formula & symmetry & system & method & remark & result \\
\hline
Fe1 Mn1 Ni1 Pd1 & P3m1 & substitutional Pt on the Ni site, Pt doping level: 25% & PBEsol & doubtful & density of states within about 0.4 eV of the Fermi level 1.131 states/eV per atom; spin polarisation near the Fermi level 1.03 %; net spin moment of the cell 0.792 μB; largest spin moment on one atom 1.721 μB \\
Ba1 Li2 S1 Se3 Si1 & Cm & - & evGW0@PBEsol & - & calculated widest gap near the Fermi level 3.427 eV; calculated gap between filled and empty levels 3.427 eV \\
Si1 Ti1 W1 & Pnma & substitutional Nb on the Ti site, 1/8 substitution & TM & - & density of states within about 0.4 eV of the Fermi level 0.490 states/eV per atom \\
Cu2 Ga1 Hf2 In1 Pd2 & P-4m2 & neutral Hf vacancy (14-fold site), 32-atom supercell, referenced to the pure elements & optB88-vdW & doubtful: it includes the strain energy of another functional's geometry & formation energy 1.44 eV \\